{"compound": "RhBiSe", "space_group": "P2₁3", "system": "+3% biaxial strain parallel to (111)", "method": "r2SCAN", "theoretical Eg [eV]": 0.18}
{"compound": "Pt₂ZnGa₂", "space_group": "P3̄m1", "method": "TM", "formation energy per atom [eV/atom]": -0.55}